Formula	Symmetry	System	Theory	Result
Ba3 S5 Sn1	P4/ncc, No. 130	-	r2SCAN+rVV10	bulk modulus 37 GPa
La3CoGa2	P4/mmm	-	DFT-r2SCAN	largest local moment 1.63 Bohr magnetons; saturation magnetisation μ_0M_s 0.00 T; modulus of the electron spin polarization P(E$_{F}$) 0.00 %; ferromagnetic stabilization energy relative to the lowest competing magnetic order -27 meV per magnetic atom
Co2 Ir5 Mn1	Amm2, No. 38	(100) surface plane	RPBE	energy of nitrogen adsorption with the revised Perdew–Burke–Ernzerhof (RPBE) functional -0.67 eV; energy of oxygen adsorption with the revised Perdew–Burke–Ernzerhof (RPBE) functional 0.36 eV; RPBE adsorption energy of N relative to that of O -1.03 eV
Hf3 N4 Sc1	P$\bar{3}$m1, No. 164	-	DFT-r2SCAN	magnetic moment per atom 0.00 μ_B/atom
O4 Sr3 Yb1	Pm$\bar{3}$m, No. 221	-	DFT-r2SCAN	ΔH$_{f}$ -2.97 eV atom⁻¹
In4 Ir1 Sr1	Pmma, No. 51	-	DFT-r2SCAN	rigidity modulus 39 GPa; Young's modulus E 98 GPa
Hf8 N2 O1	C2/m, No. 12	-	r2SCAN+rVV10	crystallographic density D$_{x}$ 13.40 g/cm^3; decomposition energy (negative if stable) 26 meV atom⁻¹; cohesive energy 7.30 eV atom⁻¹; DOS at the Fermi level 0.42 per eV per atom
Cu1 Nb7 S16	P2/c, No. 13	-	r2SCAN+rVV10	magnetic moment per atom 0.00 μ_B/atom